Computed values

Q: What does r2SCAN give for Al<sub>3</sub>Pd<sub>2</sub>Sc<sub>3</sub>Si (10-10) (P-62m) (film thickness 6.1 Å)?
A: The workfunction is 3.55 eV.

Task: estimate the r2SCAN result for TaHfSi (100) (P4/nmm) (film thickness 7.6 Å).
Answer: workfunction 4.19 eV

Q: What does r2SCAN+rVV10 give for δ-Al<sub>3</sub>Pd<sub>2</sub> (10-10) (film thickness 14.6 Å)?
A: The workfunction is 4.61 eV.

Q: What does BEEF-vdW give for PtRuW<sub>2</sub> (100) (I4/mmm) (film thickness 5.8 Å)?
A: The workfunction is 4.85 eV.

Task: estimate the PBEsol result for CoZr<sub>2</sub>Si<sub>2</sub> (010) (C2/m) (film thickness 7.7 Å).
Answer: workfunction 4.21 eV

Q: What does HSE06 give for PtTa (110) (P4/mmm) (film thickness 17.8 Å)?
A: The workfunction is 4.53 eV.

Q: What does PBEsol give for Sc<sub>7</sub>Y<sub>3</sub> (010) (C2/m) (film thickness 9.4 Å)?
A: The workfunction is 2.88 eV.

Task: estimate the WC result for an isolated sheet of Sn<sub>3</sub>TaS<sub>6</sub>Se<sub>2</sub> (remark: doubtful).
Answer: workfunction 5.44 eV